C₁₂H₁₆Cl₂AuN₄O₂ (P1̄), at 2 GPa; HSE06+D3(BJ) (remark: doubtful: the average over energy may be far from the value at the Fermi level itself, and can even change the other way); density of states within about 0.4 eV of the Fermi energy: 0.062 states/eV per atom
CaCuAuSn2 (P-1); GGA-PBEsol; density of states within about 0.4 eV of the Fermi energy: 0.384 states/eV per atom; E − E(P2/c ordering): -2.528 meV/atom
CoZr₄N₅ (I4/m), no spin; rev-vdW-DF2; density of states within about 0.4 eV of the Fermi energy: 0.612 states/eV per atom
V₃ZrS₈ (R3̄m), on the lattice of Hf3ZrS8; r²SCAN+D3(BJ); density of states within about 0.4 eV of the Fermi energy: 0.633 states/eV per atom; spin polarization P close to the Fermi level: 84.13 %; largest atomic spin magnetic moment: 1.345 μB